When a Ga atom (bonded to 4 O; 3.84 Å from the defect) at interstitial H (charge +1; as a hydroxyl; nearest metals Ga at 2.3 Å, Ga at 2.3 Å, Zn at 2.4 Å, Ga at 2.7 Å and Zn at 3.0 Å) in amorphous Ga-Zn oxide (Ga:Zn = 1:1) is calculated with DFT-r2SCAN (remark: such values missed their lab check; a learned potential made the glass; includes a lasting rearrangement of the glass), the ⁷¹Ga quadrupole coupling C_Q (eQV_zz/h) is 12.2 MHz and the asymmetry η_Q of the quadrupole coupling tensor is 0.60.
When the band of the antisymmetric Si-N stretch of NH bonded to two Si (2 modes per cell) at the reacting site before the step N-H* + HfBr4 → N-HfBr3* + HBr on β-Si3N4(0001) (NH2: 6.0 nm⁻², NH: 6.0 nm⁻²) (cell area 1.5 nm²) is calculated with r²SCAN+rVV10, the mean internuclear distance r of the bonds taking part in the stretch is 1.709 Å and the axial component of the bond's Cartesian interatomic force constant is 20.4 eV/Å².
When hydrolytic cleavage of the yttrium–oxygen bond of the Y2O3 model compound Y(OH)2(H2O)-OY(OH)2(H2O) by H3O⁺ in aqueous acid (hydrolysis reaction, 3 additional explicit waters, etchant concentration 1 mol/L) is calculated with PBE0-D3(BJ)/SMD//B3LYP-D4 (remark: this method missed its lab check; the change with temperature is unreliable; the metal has fewer neighbors than in many solids, so may react far more easily than its film; the metal may hold too few waters; ωB97M-V's barriers on metals are below measured ones; forms with a further bridge, which can be much lower, were left out), the log10 of the per-bond transition state theory rate in s⁻¹ at 80 °C in 1 M etchant is 8.0 and the log10 of the per-bond transition state theory rate in s⁻¹ at 160 °C in 1 M etchant is 8.6.
When a single Bi atom adsorbed at a close-packed step of Rh(100) is calculated with transition-state theory on RPBE with PBEsol's prefactor (remark: the same calculation in r2SCAN+rVV10 missed its lab check on barriers), the terrace diffusion hop rate per path at 25 °C is 0.11 s⁻¹, the terrace diffusion hop rate per path at 100 °C is 49 s⁻¹, the terrace diffusion hop rate per path at 250 °C is 53000 s⁻¹ and the terrace diffusion hop rate per path at 400 °C is 2.5e+06 s⁻¹.
When perovskite SrZrO3 with 2 Bi for Sr and 1 Sr vacancy in 8 formula units (lowest arrangement found, stress-free, space group Pm) is calculated with DFT-PBEsol (remark: not checked against measurements), the calculated energy gap is 3.45 eV.
We ran PBE0-D3(BJ)/SMD//B3LYP-D4 on the aqueous oxidation of the Si-Si bond of SiH(OH)2-SiH3 (a cluster model of silicon) by peracetic acid with HF (3 further explicit waters, etchant at 1 mol/L, its parts already together, multistep oxidation) (remark: this method missed its lab check; in ωB97M-V/SMD it lies below a neighboring minimum, so is no barrier from that side) and found that its Gibbs energy of activation for TS1 measured from the separated reactants (Si-O formation and H transfer, 25 °C) is 59.3 kJ/mol and its Gibbs energy ΔG of transition state 2 (transfer of hydrogen) relative to the infinitely separated reactants at 25 °C is 53.2 kJ/mol.
We ran optB88-vdW//rev-vdW-DF2 on HI adsorbed on Mo(110) precovered with 1.1 PhMe per nm² (1.75 nm² cell) (remark: the same calculation in rev-vdW-DF2 missed its lab check on clean surfaces) and found that its E_ads (negative if bound) is -0.84 eV.
We ran ωB97M-V with measured sublimation enthalpies and rev-vdW-DF2's formation energy of the solid on the reaction 6 AlH3(N(CH3)3)(g) + 1/3 Ru3(CO)12(g) → RuAl6(s) + 6 N(CH3)3(g) + 4 CO(g) + 9 H2(g) (remark: this method missed its lab check) and found that its Δ_rH(298 K) is 0.25 eV.
We ran PBEsol ΔSCF on r²SCAN+rVV10 geometries on a surface Al atom (bonded to H and 3 N; 0.1 Å above the adsorbate-free surface's top heavy atom) beside reacted GeH4 (split into GeH3 (on N) and H (on Al)) on bare (10-10) face of AlN (surface concentration Γ = 1.08 nm⁻²) (remark: its lab check passed, but had no case like this; other products may be lower) and found that its ΔE_B(Al 2p3/2) relative to the substrate line is 0.39 eV.
When the reaction HI* → H* + I* on Ru(0001) precovered with 1.9 (MeCp) per nm² (1.59 nm² cell) is calculated with rev-vdW-DF2 (remark: this method missed its lab check on clean surfaces' barriers; any barrier to entering the layer is left out), the transition-state energy referenced to the vapor-phase reactant is -0.59 eV.
We ran r²SCAN+rVV10 on rev-vdW-DF2 geometries on an ordered monolayer of the alkyne C8H6 (R-C≡CH → RCC* + ½ H2, R = phenyl) on unmodified iridium (111) (4.49 molecules/nm², 2 per cell) (remark: not checked against measurements; a thicker slab probably binds a little more strongly) and found that its energy change per molecule on reaction of the gas with the uncoated surface (negative if energy is released) is -2.26 eV.
We ran harmonic transition-state theory on rev-vdW-DF2 on the forward step from cyclo[CCH2CHCHCHCHCH2CH]* to cyclo[CCCH2CHCHCHCHCH2]* + H* on the Al/Cu-terminated (101) surface of θ-CuAl2 (remark: this method missed its lab check on barriers) and found that its 300 °C reverse rate constant per site at unit coverages, log10(k/s⁻¹) is 5.5.
When interstitial silicon (Si_i) in 3C-SiC (F-43m, #216) (spin state with total moment 1 μB for defect charge +1 and 0 μB for defect charge 0) is calculated with DD-r²SCAN (remark: one charge is never the lowest (negative U); such values missed their lab check), the photoluminescence linewidth at 0 K for recombination of a conduction-band electron with the defect in charge state +1 is 0.35 eV and the emission bandwidth at 0 K for hole capture by a center of charge 0 is 0.38 eV.
We ran DFT-r2SCAN on oxygen vacancy with incorporated fluorine near the interface between amorphous HfO2 and the amorphous SiO2 beneath it (in the amorphous SiO2, 1.5 Å away from interface 1) (remark: one site in one model; not checked against measurements) and found that its defect passivation energy, F2 molecule reference, mid-gap Fermi level of amorphous HfO2 (negative = energy released) is -5.29 eV and its defect passivation energy using HF precursor, 1/2 H2 released, mid-gap Fermi level of amorphous HfO2 (negative = energy released) is -2.47 eV.
We ran rev-vdW-DF2//r²SCAN+rVV10 on the ligand transfer F* + CCl4 → Cl* + CFCl3, which hands Cl to a top Sc atom (originally bonded to 5 F) on fivefold-coordinated site on ScF3(100) (1.62 nm² surface cell) (remark: not checked against measurements) and found that its initial-state adsorption energy E_ads (negative values indicate binding) is -0.53 eV, its energy of reaction between the separated reactants and the separated products is -0.04 eV, its energy of reaction from the isolated reactants to the adsorbed products, without desorption is -0.13 eV and its reaction energy of the product desorption step is 0.10 eV.
When an In atom (neighbours O at 2.10, 2.12, 2.13 and 2.23 Å; H at 1.84 Å; nearest metal In at 3.14 Å; 1.84 Å from the defect) at interstitial H (charge -1; as H on metal; nearest metals In at 1.8 Å, In at 2.0 Å, In at 3.1 Å, In at 3.2 Å and In at 3.2 Å) in amorphous In2O3 is calculated with HSE06 on r²SCAN geometries (remark: such values missed their lab check, which had only other elements; a learned potential made the glass; usually not the lowest form at this charge), the QCC C_Q for In-115 is 279 MHz and the asymmetry η_Q of the quadrupole coupling tensor is 0.46.
We ran PBE0-D3(BJ)/SMD//B3LYP-D4 on the aqueous-phase Ge–Ge cleavage reaction of GeH2(GeH3)-GeH3 (a cluster model for Ge) with F⁻ (no further explicit waters, etchant at 1 mol/L, direct path with no adduct) (remark: this method missed its lab check; the change with temperature is unreliable; rough, as its top isn't a saddle; with so few waters the barrier may be far off; ωB97M-V's barriers for Ge and SiGe are far above those from measured etch rates) and found that its log10 of the per-bond transition state theory rate in s⁻¹ at 80 °C in 1 M etchant is 2.2.
We ran r²SCAN + T-matrix and Boltzmann transport on Cd on Ga's site in β-Ga2O3 (C2/m) (octahedral Ga site, charge -1, no free-carrier scattering, 1e20 defects/cm³, averaged over directions) (remark: this method missed its lab check on dopants that give free carriers; the defect's scattering is probably a little low) and found that its LTC at 300 K with the defect modelled solely by changes in interatomic force constants is 16.4 W/(m K).
When a hafnium-for-ruthenium substitution (Hf_Ru) in RuSi (Pm-3m, #221) (chemical-potential range limited by precipitation of the pure elements or by vacancies forming spontaneously, without other compounds as competing phases) is calculated with optB86b-vdW on r²SCAN geometries (remark: not checked against measurements; may not be converged with the cell's size), the solution energy of Hf under Ru-rich conditions, relative to bulk Hf is 1.55 eV and the solution energy of Hf under Si-rich conditions, relative to bulk Hf is 0.95 eV.
We ran DFT-r2SCAN on a Ga atom (bonded to 4 O; 3.84 Å from the defect) at an O vacancy holding one H (charge -1; as H on metal; the missing O was bonded to 1 In and 2 Ga; nearest metals Ga at 1.3 Å, Ga at 1.8 Å, In at 2.4 Å, Ga at 3.1 Å and Ga at 3.6 Å) in amorphous indium-gallium oxide (1:5 In:Ga) (remark: not checked against measurements; a learned potential made the glass; the structure isn't a minimum in HSE06; it may ionize in a larger cell; metals trap two of the electrons, and in HSE06 such forms are almost never as stable as charge +1; without the cell's charged background, about 0.2 eV higher per unit of positive charge; with the core hole its sign may differ) and found that its Ga 1s binding energy shift without final-state effects, relative to the Ga average in the defect-free film is -0.25 eV and its initial-state chemical shift of the Ga 1s XPS binding energy from the same atom's defect-free value is -0.13 eV.
We ran HSE06-D3(BJ)//r²SCAN+rVV10 on the reaction O-H* + CrCp2 → O-Cr(C5H5)* + CpH (first ligand exchange) on α-cristobalite SiO2(101) with 4.9 single silanols per nm² (1.63 nm² cell) (remark: not checked against measurements) and found that its binding energy before reaction (negative if bound) is -0.79 eV, its E(separated products) − E(separated reactants) is 0.27 eV, its reaction energy ΔE, separated reactants → separated products, at the most favorable site found is -0.42 eV, its energy of reaction from isolated reactants to adsorbed products, before any product desorbs is -0.36 eV and its E_des (product) is 0.63 eV.
We ran DFT-r2SCAN on an In atom (with a share of the trapped electrons; neighbours O at 2.05, 2.06 and 2.19 Å; nearest metal In at 2.82 Å; 2.88 Å from the defect) at an O vacancy holding one H (charge -1; as H on metal; the missing O was bonded to 3 In; nearest metals In at 1.7 Å, In at 2.0 Å, In at 2.3 Å, In at 2.9 Å and Zn at 3.4 Å) in amorphous indium-zinc oxide (5:1 In:Zn) (remark: a learned potential made the glass; the structure isn't a minimum in HSE06; it may ionize in a larger cell; metals trap two of the electrons, and in HSE06 such forms are almost never as stable as charge +1) and found that its gain ΔN_s in sphere-integrated s-state occupation, referenced to the same atom in the defect-free system is 0.16.
When the metathesis reaction Sn(CH3)Cl + Al(CH3)3 → Sn(CH3)2 + Al(CH3)2Cl in the gas phase is calculated with collision-limit rate theory on CCSD(T)//ωB97X-D3(BJ) (remark: not checked against measurements; no saddle was found, and the real rate may be far lower), the log10 of the upper-bound bimolecular rate constant in cm³/(molecule·s) at 100 °C (high-pressure limit) is -9.5, the log10 of the upper-bound bimolecular rate constant in cm³/(molecule·s) at 200 °C (high-pressure limit) is -9.5, the log10 of the upper-bound bimolecular rate constant in cm³/(molecule·s) at 300 °C (high-pressure limit) is -9.4 and the log10 of the upper-bound bimolecular rate constant in cm³/(molecule·s) at 400 °C (high-pressure limit) is -9.4.
We ran transition-state theory with Eckart tunneling on ωB97M-V//ωB97X-D3(BJ) on the gas-phase proton-transfer reaction WCl5 + PH3 → W(PH2)Cl4 + HCl (remark: this method missed its lab check on rates; strong spin-orbit coupling is left out) and found that its log10 of the fraction of collisions leading to reaction at 100 °C (high-pressure limit) is -14.4, its log10 of the fraction of collisions leading to reaction at 200 °C (high-pressure limit) is -12.3, its log10 of the fraction of collisions leading to reaction at 300 °C (high-pressure limit) is -10.8 and its log10 of the fraction of collisions leading to reaction at 400 °C (high-pressure limit) is -9.8.
When Nb on Hf's site next to interstitial H in monoclinic HfO2 (P21/c) (net spin 0 μB at charge +2 and 1 μB at charge +1, in a metastable form at charge +1) is calculated with DFT-HSE06 (remark: the pair isn't bound at some charges; the host also self-traps holes; such energies were too low in their lab check), the vertical transition energy for radiative hole capture, initial charge state +1 is 2.66 eV and the vertical excitation energy from the VBM to the defect level, initial charge state +2 is 4.50 eV.
We ran r²SCAN on HSE06 geometries on an yttrium-for-tin substitution (Y_Sn) in rutile SnO2 (P42/mnm, #136) (charge 0, spin 1/2, about Cs symmetry, nucleus: O with 2 Sn at 2.14 to 2.15 Å and 1 Y at 2.38 Å, with the most spin) (remark: in a test radical the isotropic part was over 25% off the all-electron value) and found that its Fermi contact hyperfine coupling a_iso of ¹⁷O is -71.0 MHz and its axial component of the ¹⁷O hyperfine tensor, (A∥ − A_iso)/2 is -93.8 MHz.
When an O vacancy with added 2 F near the interface of HfO2/SiO2 on Si(001) (model 2) (at a depth of 0.0 Å in Si, measured from interface 1 between its upper (001) face and SiO2) is calculated with DFT-HSE06 (remark: one site in one model; a metastable level; this method missed its lab check), the (+2/+1) charge transition level above the Si VBM is 0.45 eV.
We ran TASK on an N vacancy with added F near the interface of Si3N4 on the polar faces of GaN (d = 3.9 Å into GaN, interface 1: Ga-polar GaN(0001)/Si3N4) (remark: one site in one model; the same calculation in HSE06 missed its lab check) and found that its thermodynamic charge-state transition energy (+2/0) from the valence band top of GaN is 2.24 eV.
We ran PBEsol on r²SCAN geometries on palladium diffusion via vacancies in IrSi (Pnma, #62) (Si-site species + V_Si pair, cell setting with b < a < c) (remark: the same calculation in r2SCAN missed its lab check; an upper bound) and found that its E_a for diffusion at constant c_v is 0.43 eV.
We ran ωB97X-D3(BJ) on the reactant complex of the gas-phase ligand exchange Ru(CH3)Cp(CO)2 + Al(CH3)3 → Ru(CH3)2(CO)2 + Al(CH3)2Cp (singlet) and found that its d(Ru–C) for the bond broken by the reaction is 2.22 Å, its Mayer bond order (MBO) of the Ru–C bond cleaved during the reaction is 2.04, its d(Al–C) for the bond broken by the reaction is 1.97 Å, its Mayer bond order (MBO) of the Al–C bond cleaved during the reaction is 1.08, its Ru–C distance (bond formed in the reaction) is 3.84 Å and its Mayer bond order for the ruthenium–carbon bond established in the course of the reaction is 0.00.
When the gas-phase dissociation CrCpF → CrF + Cp is calculated with PBE0-D3(BJ)//ωB97X-D3(BJ) (remark: not checked against measurements), the 0 K bond dissociation energy is 3.08 eV.
We ran transition-state theory on ωB97M-V//r²SCAN+rVV10 on the reaction AsH3(g) → AsH2* + H* (dissociative adsorption; AsH2 goes to the Ga atom and H to the Sb atom) at two bonded surface atoms (bare Ga and bare Sb) on clean GaAs(110) (1.35 nm² cell) (remark: r2SCAN+rVV10 missed its lab check on barriers) and found that its lg(r/s⁻¹) per free surface site, gas → TS, 1 Torr, 400 °C is -3.1, its lg(r/s⁻¹) per free surface site, gas → TS, 1 Torr, 550 °C is -2.0, its lg(r/s⁻¹) per free surface site, gas → TS, 1 Torr, 700 °C is -1.2, its log10 of the surface reaction rate constant in s⁻¹, starting from the adsorbed state, at 400 °C is 2.7, its log10 of the surface reaction rate constant in s⁻¹, starting from the adsorbed state, at 550 °C is 4.5 and its log10 of the surface reaction rate constant in s⁻¹, starting from the adsorbed state, at 700 °C is 5.8.